Simulation summary

Task: estimate the PET-OMat-S (machine-learned potential) result for tetragonal LaAlY2Ag4 (P4/nmm) (2/2 SL).
Answer: V/N 23 A^3/atom

Task: estimate the PET-OMat-S (machine-learned potential) result for Ni5CuIn2 (R-3m).
Answer: enthalpy of formation 0.0 eV per atom